bare (010) face of beta-phase Ga₂O₃, ligand transfer O* + CCl4 → O-CCl3* + Cl*, which hands Cl to a top Ga atom (originally bonded to 3 O), 1.37 nm² slab cell; r2SCAN+rVV10 (remark: not checked against measurements; the surface is metastable, as it has a lower form); adsorption energy before reaction (negative if bound) -0.92 eV; energy of the product relative to the separated reactants -2.99 eV
amorphous InGaZnO₄ with a surface OH concentration of 6.9 per nm², reaction O-SnBr3* + H2O → O-SnBr2(OH)* + HBr (co-reactant's ligand exchange; following O-H* + SnBr4 → O-SnBr3* + HBr; the grafted Sn is bonded to two O of the surface), in-plane supercell area 1.16 nm²; ωB97M-V//r2SCAN+rVV10 (remark: not checked against measurements; one patch of a glass that a learned potential made); adsorption energy before reaction (negative if bound) -1.01 eV; reaction energy with both reactants and products at infinite separation 1.03 eV; ΔE_rxn from the separated reactants to the separated products, at the most favourable site found 0.20 eV; energy change from separated reactants to products still adsorbed on the surface 0.68 eV; energy of desorption of the gaseous product 0.35 eV
hydroxylated α-quartz SiO₂(0001) (9.7 geminal silanols/nm²), etch step (*O)2Si(OH)2 + H2O(g) → (*O)Si(OH)3 + *OH (H2O breaking the Si-O back bond, with a neighbouring group of the surface as the proton's relay), A_cell = 1.44 nm²; rev-vdW-DF2//r2SCAN+rVV10 (remark: not checked against measurements); reactant adsorption energy (negative if bound) -0.52 eV; energy change on forming the product from the separated reactants 0.95 eV; reaction energy E_rxn of product formation at the best site located, referenced to infinitely separated reactants 0.15 eV
hydroxylated (0001) surface of α-Al₂O₃ with a bridging OH density of 15.3 nm⁻², reaction O-H* + Zr(NEtMe)4 → O-Zr(NEtMe)3* + HNEtMe (first ligand exchange), in-plane supercell area 1.37 nm²; RPBE//r2SCAN+rVV10 (remark: not checked against measurements); adsorption energy before reaction (negative if bound) 1.62 eV; ΔE_rxn from the separated reactants to the separated products, at the most favourable site found -0.10 eV; energy change from separated reactants to products still adsorbed on the surface 1.99 eV
Si(110):F (1 F per top Si), etch step (*Si)(*SiF)2SiF + HF(g) → (*SiF)2SiF2 + *SiH (HF breaking the Si-Si back bond), A_cell = 1.25 nm²; RPBE//r2SCAN+rVV10 (remark: not checked against measurements); reactant adsorption energy (negative if bound) 0.07 eV; energy change on forming the product from the separated reactants -0.40 eV
GaF₃(011̄2), fivefold site, ligand transfer F* + TiCl4 → Cl* + TiFCl3, which hands Cl to a top Ga atom (originally bonded to 5 F), 2.01 nm² slab cell; ωB97M-V//r2SCAN+rVV10 (remark: not checked against measurements); adsorption energy before reaction (negative if bound) -1.57 eV; reaction energy with products still adsorbed, relative to the separated reactants -1.01 eV
hydroxylated monoclinic HfO2(-111), with 2.3 terminal OH and 2.3 bridging OH per nm², reaction O-H* + GaEt3 → O-GaEt2* + C2H6 (first ligand exchange), 1.31 nm² cell; r2SCAN+rVV10 (remark: not checked against measurements); adsorption energy before reaction (negative if bound) -1.61 eV; ΔE_rxn from the separated reactants to the separated products, at the most favourable site found -2.52 eV
Si₀.₅Ge₀.₅(100)-(2×1) with one H per dimer atom, etch step (*Ge)(*GeH)(*Si)SiH + HCl(g) → (*Ge)(*GeH)(*Si)SiCl + H2(g) (HCl replacing H), initial bond lengths at one Si site: Si–H 1.49 Å, Si–Si 2.36 Å, Si–Ge 2.40 and 2.45 Å, cell area 1.22 nm²; ωB97M-V//r2SCAN+rVV10 with a CCSD(T) cluster correction (remark: not checked against measurements; one random arrangement of the alloy); adsorption energy before reaction (negative if bound) -0.18 eV; energy of the separated products relative to the separated reactants -0.78 eV; reaction energy with products still adsorbed, relative to the separated reactants -0.83 eV; ΔE_des of the gaseous product 0.05 eV